DFT results

crystal & space group & system & theory & remark & result \\
\hline
Nb4W3 & R-3m & - & r2SCAN & - & lattice constant a 4.577 Å; lattice constant c 19.56 Å; density 12.96 g/cm³; mean distance to the nearest neighbour 2.778 Å; shortest distance between two atoms 2.759 Å \\
Ba2Al3 & P-1 & mercury on the aluminum site (site 1 of 2), 1-in-18 replacement & r2SCAN & - & lattice constant a 6.917 Å; lattice constant b 6.917 Å; lattice constant c 7.778 Å; mean distance from the doped site to its 4 nearest neighbours 2.876 Å; change in volume per atom 0.148 % \\
MgTiFe4 & F-43m & Nb substituting for Ti, 1 in 4 & r2SCAN & doubtful & lattice constant a 6.876 Å; mean distance from the doped site to its 16 nearest neighbours 2.887 Å; change in volume per atom -0.533 % \\
B2 NiAl & - & tungsten on the aluminum site, 1-in-16 replacement & r2SCAN & - & lattice constant a 2.875 Å; mean distance from the doped site to its 8 nearest neighbours 2.484 Å; change in volume per atom 1.313 % \\
TiTa6Nb2 & P-3m1 & - & r2SCAN & - & lattice constant a 4.646 Å; lattice constant c 8.623 Å; density 13.59 g/cm³; mean distance to the nearest neighbour 2.824 Å; shortest distance between two atoms 2.809 Å \\
LaGa2Al2 & I4/mmm & Ge substituting for Al, 25% Ge & r2SCAN & - & lattice constant a 4.308 Å; lattice constant c 11.06 Å; mean distance from the doped site to its 4 nearest neighbours 2.654 Å; change in volume per atom 1.216 % \\
Pt5S3Se5Te2 & P3m1 & As substituting for S (site 3 of 3), 1 in 9 & r2SCAN+D3(BJ) & - & lattice constant a 3.740 Å; lattice constant c 26.09 Å; mean distance from the doped site to its 3 nearest neighbours 2.498 Å; change in volume per atom -0.341 % \\
Li2O & Pnma & rhenium on the lithium site (3-fold site), with 3.12% rhenium & r2SCAN & - & lattice constant a 5.080 Å; lattice constant b 3.152 Å; lattice constant c 5.849 Å; mean distance from the doped site to its 3 nearest neighbours 2.302 Å; change in volume per atom 3.130 % \\
ordered Cd0.5Hg0.25Zn0.25S & Pm & indium on the mercury site, 1-in-4 replacement & r2SCAN & - & lattice constant a 6.721 Å; lattice constant b 4.074 Å; lattice constant c 7.074 Å; mean distance from the doped site to its 4 nearest neighbours 2.504 Å; change in volume per atom 1.076 % \\
Nb2Cu3Al & P6_3/mmc & - & r2SCAN & - & lattice constant a 4.956 Å; lattice constant c 7.930 Å \\
MnPtGe & P-6m2 & - & r2SCAN & - & lattice constant a 4.271 Å; lattice constant c 2.937 Å \\
ZrNb2Al4 & I4/mmm & - & r2SCAN & - & lattice constant a 6.728 Å; lattice constant c 5.419 Å; density 5.212 g/cm³; mean distance to the nearest neighbour 2.688 Å; mean distance from Zr to its 4 nearest neighbours 2.902 Å \\
ordered Hg0.75Zn0.25Te & I-42m & - & r2SCAN & - & lattice constant a 6.455 Å; lattice constant c 12.90 Å; density 7.277 g/cm³; mean distance to the nearest neighbour 2.727 Å; shortest distance between two atoms 2.658 Å \\
Mg3Sc2Ru & P4/mmm & lithium on the magnesium site (next to 12 Mg), 1-in-27 replacement & r2SCAN & - & lattice constant a 3.238 Å; lattice constant c 11.96 Å; mean distance from the doped site to its 12 nearest neighbours 3.132 Å; change in volume per atom -0.030 % \\
Na4AuCoO5 & Cmcm & - & r2SCAN & - & lattice constant a 9.422 Å; lattice constant b 5.774 Å; lattice constant c 10.45 Å \\
LaFe2C2 & Fddd & - & r2SCAN & - & lattice constant a 5.894 Å; lattice constant b 8.584 Å; lattice constant c 9.399 Å; density 7.671 g/cm³; mean distance to the nearest neighbour 2.117 Å; shortest distance between two atoms 1.951 Å \\